Calculated properties

When PtPdLi2 (space group Pnma) (wavelength: 633, thickness: 10) is calculated with r2SCAN+rVV10, from the optical spectrum, the plasma energy of the free electrons is 6.66 eV.
When CuSrTeF (space group P4/nmm) is calculated with r2SCAN, the volume is 20.7 Å³ per atom.